Calculated properties

According to PBEsol on HSE06 geometries, the nitrogen–magnesium complex (N_{O}–Mg_{In}) in c-indium oxide (charge +2, spin 1, on the In site with 6 O at a mean 2.19 Å, about C1 symmetry, nucleus: N with 1 O at 1.26 Å, 1 Mg at 2.33 Å and 2 In at 2.51 to 2.55 Å, part of the defect and with the most spin) has an isotropic ¹⁴N hyperfine coupling a of 12.3 MHz, an axial ¹⁴N hyperfine coupling b (A∥ = a + 2b) of -15.5 MHz, a quadrupole coupling eQVzz/h of ¹⁴N of 2.01 MHz and a net spin on the atom (in its Voronoi cell) of 1.143 electrons. At the HSE06 on r2SCAN geometries level, a Zn atom (bonded to 4 O; 3.32 Å from the defect) at interstitial H (charge -1; as H on metal; nearest metals Zn at 1.6 Å, Zn at 1.8 Å, Ga at 3.1 Å, Ga at 3.2 Å and Zn at 3.3 Å) in amorphous Ga-Zn oxide (Ga:Zn = 1:1) (remark: such values missed their lab check; a learned potential made the glass; usually not the lowest form at this charge) shows a quadrupole coupling C_Q of ⁶⁷Zn of 32.6 MHz. According to r2SCAN meta-GGA, the sulfur–beryllium complex (S_{O}–Be_{Ga}) in β-gallium oxide (+1 charge state, on the gallium site coordinated by 4 O at 1.84 to 1.87 Å and the oxygen site coordinated by 3 Ga at 1.84 to 1.94 Å) (remark: such values missed their lab check, which had only other elements) has an initial-state Ga 2p binding-energy shift from the perfect crystal (one atom 4.4 Å from the defect's centre) of 0.84 eV. At the HSE06 hybrid DFT level, the silicon–chlorine complex (Si_{Al}–Cl_{O}) in alpha-alumina (R-3c) (charge -1, spin 1/2, about C1 symmetry, nucleus: O with 1 Si at 1.87 Å and 3 Al at 1.88 to 1.95 Å, 1.87 Å from the atom with the most spin) shows a principal ¹⁷O hyperfine value (smallest in size) of -17.6 MHz, a principal ¹⁷O hyperfine value (middle in size) of -18.1 MHz, a principal ¹⁷O hyperfine value (largest in size) of -36.8 MHz and a core-polarization part of the isotropic ¹⁷O hyperfine coupling of 4.30 MHz. According to binary-encounter-Bethe (BEB) theory on G0W0 levels//ωB97X-D3(BJ), gaseous VCl (name: vanadium monochloride) (remark: not checked against measurements) has a total electron-impact ionization cross section at 50 eV of 8.44 Å², a total electron-impact ionization cross section at 70 eV of 8.68 Å², a total electron-impact ionization cross section at 100 eV of 8.35 Å², a total electron-impact ionization cross section at 200 eV of 6.64 Å², a total electron-impact ionization cross section at 500 eV of 3.95 Å² and a total electron-impact ionization cross section at 1000 eV of 2.41 Å². According to ωB97M-V//r2SCAN+rVV10, the reaction AsH2C(CH3)3(g) + CH3* → AsHC(CH3)3* + CH4(g) (exchange with a surface group; the molecule's H atom bonds to the surface group's C atom, and the rest of the molecule stays on the surface) at a surface Ga atom on otherwise clean GaSb(110) (a neighbouring Sb bears H, 1.58 nm² cell) (remark: not checked against measurements) has an activation barrier (from the adsorbed state) of 1.52 eV, a transition-state energy (relative to the separated reactants) of 0.42 eV and a reverse barrier (from the adsorbed products) of 1.58 eV. According to DFT-LDA, α-PbO2-type TiO2 with 1 B for Ti and 1 Ta for Ti in 16 formula units (lowest arrangement found, stress-free) (remark: the same calculation in r2SCAN+rVV10 missed its lab check; the rutile cell can't hold a distortion that may lower it; these methods wrongly put other TiO2 phases below rutile; the α-PbO2-type cell's phonons weren't tested) has an energy relative to the rutile phase of -12.8 meV per formula unit. According to ωB97X-D3(BJ), gaseous Cr(CO)4(SMe2) (name: tetracarbonyl(dimethyl sulfide)chromium) has a zero-point energy of 3.073 eV. According to PBE0-D3(BJ) on r2SCAN+rVV10 geometries, the reaction Ge-Se + HF → Ge-F + H-Se of one molecule with one Ge-Se bond in amorphous GeSe (at one 2.4 Å bond picked as typical, with the attacked Ge bonded to 2 Se and 2 Ge, and the leaving Se to 2 Ge at an angle of 96° to the bond) (remark: the same calculation in r2SCAN+rVV10 missed its lab check on reaction energies; a learned potential made the glass; the attacked bond doesn't fully break) has a reaction energy (from the free gas and the empty glass, negative if favourable) of 0.86 eV. At the HSE06-D3(BJ)//r2SCAN+rVV10 with a CCSD(T) cluster correction level, the etch step (*O)3SiF + HF(g) + H2O(g) → (*O)2SiF2 + *OH + H2O(g) (HF breaking the Si-O back bond, with H2O as the proton's relay; biaxially strained by +2%) on α-cristobalite SiO2(101) with 4.9 single silanols per nm² (1.70 nm² cell) (remark: not checked against measurements) shows a co-adsorption energy of both molecules before reaction (negative if bound) of -1.18 eV, a reaction energy (from the separated reactants to the separated products) of 0.03 eV and a reaction energy (from the separated reactants to the adsorbed products, before desorption) of -0.51 eV. According to harmonic transition-state theory on optB88-vdW//rev-vdW-DF2, the surface reaction SiN(CH3)2(ads) → N(CH3)2(ads) + Si(ads) on Ti5Si3(0001) with mixed Si/Ti termination (remark: the same calculation in rev-vdW-DF2 missed its lab check on barriers; the program warned about an electronic state) has a log10 of the forward rate constant in s⁻¹ (200 °C) of 3.2, a log10 of the forward rate constant in s⁻¹ (300 °C) of 5.0, a log10 of the forward rate constant in s⁻¹ (400 °C) of 6.3 and a log10 of the backward rate constant in s⁻¹ (300 °C, per site at unit coverages) of 3.1. According to rev-vdW-DF2 on r2SCAN+rVV10 geometries, the reaction Hf-O + NH3 → Hf-NH2 + H-O of one molecule with one Hf-O bond in a-Hf2Si2O5N2 (lowest obtained in a survey of bonds of the same type) (remark: barely checked against measurements; a learned potential made the glass; probably about 0.2 eV too low, to judge by coupled cluster on molecules; the search is unsure in glasses with a metal; includes a lasting rearrangement of the glass) has a transition-state energy (relative to the free gas and the empty glass) of -0.17 eV. At the DD-PBE0 on HSE06 geometries level, a nickel dopant on a zirconium site (Ni_{Zr}) in monoclinic zirconia (P21/c) (charge +1, spin 1/2, about C1 symmetry, nucleus: Ni with 6 O at 1.84 to 2.05 Å, part of the defect, 1.93 Å from the atom with the most spin) (remark: transition-metal guests' couplings missed their lab check; a lower, rearranged state exists; much of the isotropic part may be the PAW potential's error; the orbital term is left out, and may be large) shows an isotropic ⁶¹Ni hyperfine coupling a of 17.2 MHz. At the PBEsol ΔSCF on HSE06 geometries level, an added N atom (bonded to 2 Ga at 1.90 Å, 1 Al at 1.90 Å and 1 Zn at 2.06 Å; 0.9 Å into the amorphous InGaZn4O7 from the interface) at an O vacancy with added N (charge -1; 0.9 Å into the amorphous InGaZn4O7 from the interface) in a stack of amorphous Al2O3/amorphous InGaZn4O7 heterostructure (remark: atoms' shifts narrowly missed their lab check; one small model of the interface) shows a core-level N 1s binding energy (from the valence band maximum of amorphous InGaZn4O7, calibrated to one measured line) of 395.21 eV. At the ωB97M-V/C-PCM//B3LYP-D4 level, the aqueous cleavage of the Al-N bond of Al(NH2)2(NH3)-NHAl(NH2)2(NH3) (a cluster model of AlN) by OH⁻ (3 further explicit waters, etchant at 1 mol/L, hydrolysis) (remark: this method missed its lab check; a structure keeps a stray imaginary mode; the metal has fewer neighbors than in many solids, so may react far more easily than its film; the metal may hold too few waters; ωB97M-V's barriers on metals are below measured ones; forms with a further bridge, which can be much lower, were left out) shows a Gibbs energy barrier at 25 °C (largest rise from the reactants or any minimum reached first) of 35.7 kJ/mol and a log10 of the Eyring rate per bond in s⁻¹ (25 °C, 1 mol/L of etchant) of 6.5. According to r2SCAN on r2SCAN+rVV10 geometries, a C atom (bonded to 3 H and N; one of 2 alike) of intact adsorbed HNMe2 on bare (110)-oriented tungsten surface (surface coverage 0.88 nm⁻²) has a Bader charge of C (ground state) of 0.32 e, a Bader charge of C (with the core hole, counting its charge) of -0.81 e and an adsorbate's gain of Bader electrons with the core hole (which overstates the charge transfer) of 0.37. According to r2SCAN meta-GGA, an O atom (bonded to 4 Zn; 2.57 Å from the defect) at an O vacancy holding two H (charge +2; as one H on metal and a hydroxyl; the missing O was bonded to 4 Zn; nearest metals Zn at 1.9 Å, Zn at 1.9 Å, Zn at 2.3 Å, Zn at 2.9 Å and Zn at 3.1 Å) in amorphous Ga-Zn oxide (Ga:Zn = 1:5) (remark: not checked against measurements; a learned potential made the glass; without the cell's charged background, about 0.2 eV higher per unit of positive charge; with the core hole its sign may differ) has an initial-state O 1s binding-energy shift (relative to its element's mean in the defect-free film) of -0.04 eV and an initial-state O 1s binding-energy shift (relative to the same atom without the defect) of 0.07 eV. According to LAK on r2SCAN geometries, an O atom (bonded to 4 Zn; 3.04 Å from the defect) at interstitial H (charge -1; as H on metal; nearest metals Zn at 1.7 Å, In at 1.9 Å, Zn at 2.7 Å, Zn at 2.8 Å and Zn at 3.0 Å) in non-crystalline In-Zn oxide of metal composition In:Zn = 1:5 (remark: such values missed their lab check; a learned potential made the glass; usually not the lowest form at this charge; includes a lasting rearrangement of the glass) has a quadrupole coupling C_Q of ¹⁷O of 2.19 MHz. According to HSE06 hybrid DFT, interstitial O near the interface of Al2O3 on Ga-terminated GaAs(001) (0.5 Å into the GaAs from interface 2, the lower cation-terminated (001) face of GaAs against Al2O3, bonded to 1 As + 1 Ga at charge 0, bonded to 1 Al + 2 Ga at charge -2) (remark: one site in one model; its depth differs with its charge; this method missed its lab check) has a transition level above valence band of GaAs (0/-2) of 1.05 eV, a transition level below conduction band of GaAs (0/-2) of 0.20 eV, a transition level above valence band of amorphous Al2O3 (0/-2) of 3.82 eV and a transition level below conduction band of amorphous Al2O3 (0/-2) of 1.62 eV. At the harmonic transition-state theory on RPBE//rev-vdW-DF2 level, the reaction SiH3CH3* → SiH2CH3* + H* on Si-terminated CoSi2(111) precovered with 3.6 CO per nm² (1.12 nm² cell) (remark: the reactant is unbound in this method, so this means little) shows a log10 of the forward rate constant in s⁻¹ (200 °C) of 5.3, a log10 of the forward rate constant in s⁻¹ (300 °C) of 6.5 and a log10 of the forward rate constant in s⁻¹ (400 °C) of 7.4. At the r2SCAN meta-GGA level, interstitial aluminum (Al_{i}) in aluminum nitride (charge 0, Cs symmetry, atom: the defect's Al, with 3 N and 6 Al as neighbours) shows an on-site force constant (stiffest axis, with all other atoms held) of 31.2 eV/Å², an on-site force constant (middle axis, with all other atoms held) of 18.9 eV/Å² and an on-site force constant (softest axis, with all other atoms held) of 15.7 eV/Å². At the RPBE//r2SCAN+rVV10 level, the reaction CoCp(CO)2 → Co(C5H5)(CO)* + CO (neutral ligand's displacement) on β-Si3N4(0001) terminated with 6.0 NH2 and 6.0 NH groups per nm² (periodic surface cell, 1.50 nm²) (remark: not checked against measurements; a spin crossing wasn't calculated) shows an overall barrier (largest rise from any state to a later one, desorption included) of 2.01 eV. At the r2SCAN meta-GGA level, a chromium dopant on a magnesium site (Cr_{Mg}) in magnesium oxide (total magnetic moment 2 μB for q = +2 and 3 μB for q = +1) (remark: from an extrapolated curve; such values missed their lab check) shows a relaxation energy (charge +2, from the geometry of charge +1) of 1.05 eV and a Huang Rhys factor (charge +2, from the geometry of charge +1) of 14. According to DD-r2SCAN, the vacancy–aluminum complex (V_{O}–Al_{Hf}) in m-hafnium oxide (O site with Hf coordination number 3 and average bond distance 2.08 Å, supercell moment 0 μB for charge +1, 1 μB for charge 0) has a transition level above valence band (+1/0) of 4.69 eV and a transition level below conduction band (+1/0) of 1.89 eV. At the r2SCAN ΔSCF on r2SCAN+rVV10 geometries level, an Al atom (in C4H10AlO; bonded to O and C, and to Cl of the surface) of reacted AlMe2(OiPr) (split into C4H10AlClO (with Cl from the slab, with no bond to the surface) and CH3 (on Si)) on Si(111), with one Cl on each top Si atom (coverage 0.87 per nm²) (remark: its lab check passed, but had no case like this; its calibration, in a metal, may not carry over; other products may be lower) shows a core-level Al 2p3/2 binding energy (from the vacuum level of the adsorbate-free surface, calibrated to one measured line) of 79.68 eV. At the ωB97M-V//r2SCAN+rVV10 level, the etch step (*C)2(*CH)CH + H(g) → (*C)(*CH)CH2 + *C• (H• breaking the C-C back bond) on diamond(100)-(2×1) surface whose dimer atoms each carry one H (1.01 nm^2 surface supercell) (remark: not checked against measurements) shows an adsorption energy before reaction (negative if bound) of 0.07 eV and a reaction energy (from the separated reactants to the product) of 0.76 eV. At the harmonic transition-state theory on r2SCAN+rVV10//rev-vdW-DF2 level, the reaction Ni(dmap)2* → Ni(dmap)* + dmap* on Ni/Si-terminated NiSi(111) precovered with 13.0 Si per nm² (1.54 nm² cell, dmap: 1-dimethylamino-2-propoxide) (remark: the same calculation in rev-vdW-DF2 missed its lab check on clean surfaces' barriers; the search may have missed a lower arrangement of the layer) shows a log10 of the forward rate constant in s⁻¹ (200 °C) of 11.1, a log10 of the forward rate constant in s⁻¹ (300 °C) of 11.4, a log10 of the forward rate constant in s⁻¹ (400 °C) of 11.5 and a log10 of the reaction probability per collision from the gas (300 °C) of 0.0. At the r2SCAN meta-GGA level, a bismuth dopant on a zinc site (Bi_{Zn}) in zinc telluride (ground-state configuration in each charge state) (remark: not checked against measurements) shows a relaxation volume (charge -1, Fermi level at the valence band top) of 30.6 Å³, a relaxation volume (charge -1, Fermi level at the conduction band bottom) of 14.4 Å³, a slope of the formation energy with tensile biaxial strain in the (001) plane (charge -1, Fermi level at the valence band top, minimum over orientations) of -96 meV/%, a slope of the formation energy with tensile biaxial strain in the (001) plane (charge -1, Fermi level at the valence band top, maximum over orientations) of -70 meV/%, a slope of the formation energy with tensile strain under uniaxial stress along [110] (charge -1, Fermi level at the valence band top, minimum over orientations) of -51 meV/% and a slope of the formation energy with tensile strain under uniaxial stress along [110] (charge -1, Fermi level at the valence band top, maximum over orientations) of -31 meV/%. At the RPBE//rev-vdW-DF2 level, the dissociation of adsorbed CHCCH(O)CHCCH into adsorbed CHCCHCH(O)CC and H on Rh(100) (remark: not checked against measurements) shows a reaction energy (each species adsorbed separately) of 0.29 eV. At the B3LYP-D4/C-PCM level, the aqueous cleavage of the Ge-H bond of GeH2(GeH3)-H (a cluster model of germanium) by F⁻ with NH4⁺ (3 further explicit waters, etchant at 1 mol/L, its parts already together, direct path with no adduct) (remark: this method missed its lab check; ωB97M-V's barriers for Ge and SiGe are far above those from measured etch rates) shows a Gibbs energy rise at 25 °C (between the two points that set ωB97M-V's barrier) of 149.7 kJ/mol. At the optB86b-vdW on r2SCAN geometries level, substitutional cadmium (Cd_{Ta}) in tantalum (Im-3m) (remark: not checked against measurements) shows a solution energy (against bulk Cd) of 0.82 eV. According to r2SCAN+rVV10, the etch step *Zn + *OH + HF(g) + HF(g) → *Zn-F + HF(g) + H2O(g) (HF turning OH into H2O, with a second HF as the proton's relay) on hydroxylated wurtzite ZnO(0001) with 5.6 bridging OH per nm² (supercell cross-section 1.08 nm²) (remark: not checked against measurements; the polar slab has an unscreened field) has a reaction energy (from the separated reactants to the separated products) of -0.43 eV and a reaction energy (from the separated reactants to the separated products, at the best site found) of -0.50 eV.